DFT results

DFT (PBE) gives KBeSb (space group P63/mmc) a CBM effective mass of 0.47 m_e. WC predicts that Ba3WO6 (space group R-3) has a CBM effective mass of 1.00 m_e. DFT (PBE) predicts that ScCu3In2O6 (space group C2/m) (-2.25% uniaxial strain along [100]) has a CBM effective mass of 0.55 m_e. WC predicts that CdGeO3 (space group R-3c) has a CBM effective mass of 0.18 m_e. DFT (PBEsol) predicts that Zr₃HfO₈ (space group P4̄m2) has a CBM effective mass of 0.82 m_e. BLYP predicts that tungstia (space group P4̄2₁m) (remark: doubtful) has a CBM effective mass of 0.35 m_e. Experiment gives WO3 (P21/c) an electron mass of 0.9 m_e (298 K, approximate value). MS2 gives wurtzite AlSb (space group P63mc) (+1.5% biaxial strain in the (0001) plane) a CBM effective mass of 0.16 m_e. In the lab, unstrained AlSb (F-43m) shows an electron mass of 0.3 m_e (approximate). DFT (PBEsol) gives Sc₄InN₅ (space group Immm) a CBM effective mass of 0.29 m_e. DFT (PBEsol) gives a sheet of CdMnCl4 (+2% uniaxial strain in its plane, at right angles to a shortest lattice vector) a CBM effective mass of 0.94 m_e. DFT (PBEsol) gives Cs₂Al₂Br₃Cl₃ (space group Fmm2) a CBM effective mass of 0.34 m_e. GFN1-xTB (tight binding) gives Mo₃WS₈ (space group Pmm2) (remark: doubtful: it relaxed to a cell whose proportions differ from the given one's by over 8%) a CBM effective mass of 0.83 m_e. r2SCAN meta-GGA predicts that Li₂TaNbO₆ (space group R3̄) (uniaxial strain ε = +2.4% along [11̄00]) (remark: doubtful) has a CBM effective mass of 0.64 m_e. DFT (PBEsol) predicts that Zn2SSe (space group P3m1) (+3% uniaxial strain along [11-20], other dimensions held) has a CBM effective mass of 0.12 m_e. DFT-LDA gives Cd₃ZnS₄ (space group P3m1) (+2.4% biaxial strain in (0001), no Poisson relaxation) a CBM effective mass of 0.12 m_e. WC gives Cs₂In₂Br₃F₃ (space group R3m) a CBM effective mass of 0.59 m_e. PW91 predicts that YScGaN₃ (space group P3m1) has a CBM effective mass of 0.38 m_e. DFT (PBE) gives Ga₂Al₃Sb₂As₃ (space group Cm) a CBM effective mass of 0.05 m_e. r2SCAN meta-GGA predicts that KScSn₂O₆ (space group P4/mmm) has a CBM effective mass of 0.38 m_e. WC+SOC predicts that rock salt silver monochloride (space group Fm3̄m) (under biaxial strain of +0.8% in the (111) plane) has a CBM effective mass of 0.25 m_e. In the lab, unstrained AgCl (Fm-3m) shows an electron mass of 0.43 m_e. GLLB-SC gives W₃MoS₂Se₆ (space group P3m1) (under biaxial strain of +1.6% in the (0001) plane) a CBM effective mass of 0.66 m_e. DFT (PBE) predicts that Hf₂ZrSiO₈ (space group Cm) (remark: doubtful) has a CBM effective mass of 0.96 m_e. DFT (PBE) gives LiGaSn₂O₆ (space group R3) a CBM effective mass of 0.25 m_e. r2SCAN meta-GGA predicts that In2GaAlO6 (space group Cm) (+2% biaxial strain in the (001) plane, other dimensions held) has a CBM effective mass of 0.24 m_e. DFT-LDA predicts that Be₂YN₂Cl (space group P6̄m2) (under biaxial strain of -0.8% in the (0001) plane) has a CBM effective mass of 0.98 m_e. rev-vdW-DF2 predicts that Ga2AlB3N6 (space group R3) (at 1.5 GPa) has a CBM effective mass of 0.46 m_e. r2SCAN meta-GGA predicts that Ca₂AsH (space group P6̄m2) (pressure: 6 GPa) has a CBM effective mass of 1.31 m_e. DFT-LDA predicts that lithium zinc nitride (space group P4̄3m) has a CBM effective mass of 0.19 m_e. r2SCAN meta-GGA predicts that ScIn3N4 (space group Cm) has a CBM effective mass of 0.15 m_e. r2SCAN meta-GGA predicts that Sc₂AlIn₃N₆ (space group C2/m) (shear strain of +1.12% between the [100] and [010] directions) has a CBM effective mass of 0.23 m_e. DFT (PBEsol) predicts that PbZnS₂ (space group P4̄m2) has a CBM effective mass of 0.34 m_e. GLLB-SC predicts that silver tetrafluoroaurate (space group I4/mcm) has a CBM effective mass of 2.36 m_e. r2SCAN meta-GGA gives MgSiSb₂O₈ (space group Amm2) a CBM effective mass of 0.34 m_e.